Q: What does r2SCAN give for an O atom (bonded to 3 In and 1 Zn at 1.98 to 2.19 Å) in amorphous InGaZnO4 (defect-free, quenched sample 7) (remark: such values missed their lab check; a learned potential made the glass)?
A: The quadrupole coupling C_Q of ¹⁷O is -2.98 MHz and the field-gradient asymmetry η is 0.72.